Ni$_{12}$CuSb$_{3}$ (space group P4/mmm, no. 123) / r2SCAN / formation energy: -0.06 eV/atom
TaNb$_{2}$ (space group I4/mmm, no. 139) / r2SCAN / formation energy: 0.00 eV/atom
CaLaSbTe (space group R3m, no. 160) / r2SCAN+rVV10 / formation energy: -1.66 eV/atom
Sc$_{3}$Ru$_{4}$Al (space group Pmmm, no. 47) / r2SCAN / formation energy: -0.59 eV/atom